DFT results

crystal  functional  remark  log10 of an upper bound on the high-pressure rate constant in s⁻¹ (200 °C)  log10 of an upper bound on the high-pressure rate constant in s⁻¹ (300 °C)  log10 of an upper bound on the high-pressure rate constant in s⁻¹ (400 °C)
the gas-phase reaction GeCl(NMe2)3 → GeCl(NMe2)2 + NMe2  a collision-limit estimate on CCSD(T)//PBE0-D3(BJ)  not checked against measurements  -14.1  -8.1  -3.9
the gas-phase reaction As(NCO)3 → As(NCO)2 + NCO  a collision-limit estimate on r2SCAN-D4//PBE0-D3(BJ)  not checked against measurements  -15.1  -9.2  -5.0